First-principles data

When Ta6Te3S [Amm2] is calculated with r2SCAN+D3(BJ) (remark: doubtful), the density of states N(E) averaged over approximately E_F ± 0.2 eV is 0.605 states/eV per atom.

We ran HSE03 on Fe8Au [Immm, orthorhombic] (non-spin-polarized) and found that its calculated band gap is 0.00 eV.

When InAlB2N4 [I-42m, tetragonal] is calculated with HSE06, the calculated direct gap E_g,dir is 4.203 eV.

When Cd2HgZnTe4 [Cm, monoclinic] is calculated with B1WC, the calculated band gap is 1.05 eV.